When a shorted capacitor of tetragonal (P4mm) BaTiO3 (001) between SrO-ended SrRuO3(001) electrodes (9 cation planes thick, ending in TiO2, cubic perovskite SrRuO3 strained to fit the film, abrupt single-domain model, polarity named as it started, at the interface that the polarization points toward) is calculated with r2SCAN+rVV10 (remark: not checked against measurements; the film lost most of its polarization as it relaxed), the distance along the interface normal from the film's last cations to the 1st electrode layer is 1.90 Å, the buckling of the interfacial electrode plane is 0.01 Å, the Bader charge per unit area of the electrode half nearer the interface is 1.23 e/nm², the Bader atomic charge averaged over the film's outermost O atoms is -1.31 e and the Δz$_{max}$ of the film's O beyond its outermost cations is 0.02 Å.
We ran r2SCAN+rVV10 on a parallel-plate capacitor of wurtzite-type Al$_{0.67}$Sc$_{0.33}$N(0001) with both Pt(111) plates grounded (8 cation planes thick, ordered alloy with zigzag chains of the rarer cation, fcc Pt strained to fit the film, abrupt single-domain model, with Mg in place of all the outermost cations at its top interface, polarized away from the top interface, at the interface that the polarization points away from) (remark: not checked against measurements) and found that its distance along the interface normal from the film's last cations to the 1st electrode layer is 2.51 Å, its buckling of the interfacial electrode plane is 0.02 Å, its Bader charge per unit area of the electrode half nearer the interface is 3.00 e/nm², its Bader atomic charge averaged over the film's outermost N atoms is -1.45 e and its Δz$_{max}$ of the film's N beyond its outermost cations is 1.23 Å.
We ran r2SCAN+rVV10 on an MFM capacitor at V = 0 (film: Pca21 Hf$_{0.5}$Zr$_{0.5}$O$_2$ (001), both electrodes: W (110)) (8 cation planes thick, ordered alloy, bcc W strained to fit the film, abrupt single-domain model, polarization counted from cubic fluorite, with 1/2 O removed and 1/2 N added for each outermost cation at its top interface, polarized toward the top interface, at the interface that the polarization points toward) (remark: not checked against measurements; the film reconstructed here) and found that its distance along the interface normal from the film's last cations to the 1st electrode layer is 2.57 Å, its buckling of the interfacial electrode plane is 0.32 Å, its Bader charge per unit area of the electrode half nearer the interface is 1.70 e/nm², its Bader atomic charge averaged over the film's outermost N atoms is -1.56 e, its Bader atomic charge averaged over the film's outermost O atoms is -1.27 e and its Δz$_{max}$ of the film's N beyond its outermost cations is 1.33 Å.
We ran r2SCAN+rVV10 on a RuAl(110)/Pca2_1-Hf$_{0.5}$Zr$_{0.5}$O$_2$(001)/RuAl(110) heterostructure under short-circuit boundary conditions (4 cation planes thick, ordered alloy, CsCl-type RuAl strained to fit the film, abrupt single-domain model, polarization counted from cubic fluorite, at the interface that the polarization points away from) (remark: not checked against measurements) and found that its distance along the interface normal from the film's last cations to the 1st electrode layer is 2.72 Å, its buckling of the interfacial electrode plane is 0.31 Å, its Bader charge per unit area of the electrode half nearer the interface is 3.93 e/nm², its Bader atomic charge averaged over the film's outermost O atoms is -1.39 e and its Δz$_{max}$ of the film's O beyond its outermost cations is 1.60 Å.
When a short-circuited NbN(111)/Al$_{0.75}$Y$_{0.25}$N(0001)/NbN(111) capacitor with a wurtzite film and Nb-terminated electrodes (8 cation planes thick, ordered alloy with zigzag chains of the rarer cation, rock-salt NbN strained to fit the film, abrupt single-domain model, at the interface that the polarization points away from) is calculated with r2SCAN+rVV10 (remark: not checked against measurements; the electrode is strained by up to 7.4%; an electrode reconstructed), the distance along the interface normal from the film's last cations to the 1st electrode layer is 2.63 Å, the buckling of the interfacial electrode plane is 0.11 Å, the Bader charge per unit area of the electrode half nearer the interface is 3.92 e/nm², the Bader atomic charge averaged over the film's outermost N atoms is -2.11 e and the Δz$_{max}$ of the film's N beyond its outermost cations is 0.64 Å.
We ran r2SCAN+rVV10 on an MFM capacitor at V = 0 (film: Pca21 ZrO$_2$ (001), both electrodes: Re (0001)) (8 cation planes thick, hcp Re strained to fit the film, abrupt single-domain model, polarization counted from cubic fluorite, at the interface that the polarization points toward) (remark: not checked against measurements; the electrode is strained by up to 6.0%) and found that its distance along the interface normal from the film's last cations to the 1st electrode layer is 2.56 Å, its buckling of the interfacial electrode plane is 0.08 Å, its Bader charge per unit area of the electrode half nearer the interface is -1.05 e/nm², its Bader atomic charge averaged over the film's outermost O atoms is -1.24 e and its Δz$_{max}$ of the film's O beyond its outermost cations is 0.39 Å.
When a shorted capacitor of polar (Pca21) ZrO2 (001) between Rh(111) electrodes (8 cation planes thick, fcc Rh strained to fit the film, abrupt single-domain model, polarization counted from cubic fluorite, at the interface that the polarization points toward) is calculated with r2SCAN+rVV10 (remark: not checked against measurements), the distance along the interface normal from the film's last cations to the 1st electrode layer is 2.45 Å, the buckling of the interfacial electrode plane is 0.38 Å, the Bader charge per unit area of the electrode half nearer the interface is -1.91 e/nm², the Bader atomic charge averaged over the film's outermost O atoms is -1.23 e and the Δz$_{max}$ of the film's O beyond its outermost cations is 0.35 Å.
When a shorted capacitor of (0001)-oriented wurtzite-type Al$_{0.67}$Sc$_{0.33}$N with (001)-oriented, RuO$_2$-terminated SrRuO$_3$ electrodes (8 cation planes thick, ordered alloy with zigzag chains of the rarer cation, cubic perovskite SrRuO3 strained to fit the film, single domain, at the interface that the polarization points away from) is calculated with r2SCAN+rVV10 (remark: not checked against measurements; the electrode is strained by up to 6.2%; an electrode reconstructed; an interface reacted), the distance along the interface normal from the film's last cations to the 1st electrode layer is 2.26 Å, the buckling of the interfacial electrode plane is 3.18 Å, the Bader charge per unit area of the electrode half nearer the interface is -2.55 e/nm², the Bader atomic charge averaged over the film's outermost N atoms is -1.63 e and the Δz$_{max}$ of the film's N beyond its outermost cations is 2.27 Å.
We ran r2SCAN+rVV10 on a shorted FeCAP made of (001)-oriented Pca21 Hf$_{0.5}$Zr$_{0.5}$O$_2$ and (111)-oriented, nitrogen-terminated VN electrodes (8 cation planes thick, ordered alloy, rock-salt VN strained to fit the film, abrupt single-domain model, polarization counted from cubic fluorite, at the interface that the polarization points toward) (remark: not checked against measurements; an electrode reconstructed; the film reconstructed here) and found that its distance along the interface normal from the film's last cations to the 1st electrode layer is 2.04 Å, its buckling of the interfacial electrode plane is 0.97 Å, its Bader charge per unit area of the electrode half nearer the interface is -3.15 e/nm², its Bader atomic charge averaged over the film's outermost O atoms is -1.26 e and its Δz$_{max}$ of the film's O beyond its outermost cations is 0.93 Å.
When an MFM capacitor at V = 0 (film: Pca21 Hf$_{0.5}$Zr$_{0.5}$O$_2$ (001), both electrodes: Mo (110)) (8 cation planes thick, ordered alloy, bcc Mo strained to fit the film, abrupt single-domain model, polarization counted from cubic fluorite, with Ta in place of all the outermost cations and 1/2 O added for each outermost cation at its top interface, polarized away from the top interface, at the interface that the polarization points away from) is calculated with r2SCAN+rVV10 (remark: not checked against measurements; the film reconstructed here), the distance along the interface normal from the film's last cations to the 1st electrode layer is 2.76 Å, the buckling of the interfacial electrode plane is 0.36 Å, the Bader charge per unit area of the electrode half nearer the interface is 4.69 e/nm², the Bader atomic charge averaged over the film's outermost O atoms is -1.20 e and the Δz$_{max}$ of the film's O beyond its outermost cations is 1.40 Å.
We ran r2SCAN+rVV10 on an MFM capacitor at V = 0 (film: Pca21 Hf$_{0.5}$Zr$_{0.5}$O$_2$ (111), both electrodes: Ru (0001)) (6 cation planes thick, ordered alloy, hcp Ru strained to fit the film, abrupt single-domain model, polarization counted from cubic fluorite, with 1/2 H added for each outermost cation at its top interface, polarized away from the top interface, at the interface that the polarization points toward) (remark: not checked against measurements) and found that its distance along the interface normal from the film's last cations to the 1st electrode layer is 2.80 Å, its buckling of the interfacial electrode plane is 0.16 Å, its Bader charge per unit area of the electrode half nearer the interface is -0.75 e/nm², its Bader atomic charge averaged over the film's outermost O atoms is -1.27 e and its Δz$_{max}$ of the film's O beyond its outermost cations is 0.80 Å.
We ran r2SCAN+rVV10 on a short-circuited TiN(111)/Al$_{0.67}$Sc$_{0.33}$N(0001)/TiN(111) capacitor with a wurtzite film and Ti-terminated electrodes (8 cation planes thick, ordered alloy with zigzag chains of the rarer cation, at +1% biaxial strain, rock-salt TiN strained to fit the film, abrupt single-domain model, at the interface that the polarization points away from) (remark: not checked against measurements) and found that its distance along the interface normal from the film's last cations to the 1st electrode layer is 2.44 Å, its buckling of the interfacial electrode plane is 0.09 Å, its Bader charge per unit area of the electrode half nearer the interface is 5.78 e/nm², its Bader atomic charge averaged over the film's outermost N atoms is -2.18 e and its Δz$_{max}$ of the film's N beyond its outermost cations is 0.84 Å.
When a shorted capacitor of tetragonal (P4mm) PbTiO3 (001) between Pt(001) electrodes (17 cation planes thick, ending in TiO2, fcc Pt strained to fit the film, abrupt single-domain model, with Nb in place of all the outermost cations at its top interface, polarized toward the top interface, at the interface that the polarization points toward) is calculated with r2SCAN+rVV10 (remark: not checked against measurements), the distance along the interface normal from the film's last cations to the 1st electrode layer is 2.12 Å, the buckling of the interfacial electrode plane is 0.00 Å, the Bader charge per unit area of the electrode half nearer the interface is -3.82 e/nm², the Bader atomic charge averaged over the film's outermost O atoms is -1.20 e and the Δz$_{max}$ of the film's O beyond its outermost cations is -0.68 Å.
When a shorted FeCAP made of (001)-oriented Pca21 Hf$_{0.5}$Zr$_{0.5}$O$_2$ and (111)-oriented, niobium-terminated NbN electrodes (8 cation planes thick, ordered alloy, rock-salt NbN strained to fit the film, abrupt single-domain model, polarization counted from cubic fluorite, at the interface that the polarization points away from) is calculated with r2SCAN+rVV10 (remark: not checked against measurements; an electrode reconstructed), the distance along the interface normal from the film's last cations to the 1st electrode layer is 2.82 Å, the buckling of the interfacial electrode plane is 0.31 Å, the Bader charge per unit area of the electrode half nearer the interface is 4.86 e/nm², the Bader atomic charge averaged over the film's outermost O atoms is -1.34 e and the Δz$_{max}$ of the film's O beyond its outermost cations is 1.59 Å.
When the NiSi$_2$(111)/Pca2_1-HfO$_2$(111)/NiSi$_2$(111) junction in short circuit with Si termination of both electrodes (6 cation planes thick, fluorite-type NiSi2 strained to fit the film, abrupt single-domain model, polarization counted from cubic fluorite, at the interface that the polarization points toward) is calculated with r2SCAN+rVV10 (remark: not checked against measurements; the electrode is strained by up to 6.5%), the distance along the interface normal from the film's last cations to the 1st electrode layer is 2.46 Å, the buckling of the interfacial electrode plane is 0.16 Å, the Bader charge per unit area of the electrode half nearer the interface is 0.40 e/nm², the Bader atomic charge averaged over the film's outermost O atoms is -1.41 e and the Δz$_{max}$ of the film's O beyond its outermost cations is 0.97 Å.
We ran r2SCAN+rVV10 on a shorted capacitor of tetragonal (P4mm) BaTiO3 (001) between Pt(001) electrodes (21 cation planes thick, ending in TiO2, fcc Pt strained to fit the film, abrupt single-domain model, at the interface that the polarization points toward) (remark: not checked against measurements) and found that its distance along the interface normal from the film's last cations to the 1st electrode layer is 2.01 Å, its buckling of the interfacial electrode plane is 0.00 Å, its Bader charge per unit area of the electrode half nearer the interface is -0.36 e/nm², its Bader atomic charge averaged over the film's outermost O atoms is -1.15 e and its Δz$_{max}$ of the film's O beyond its outermost cations is -0.13 Å.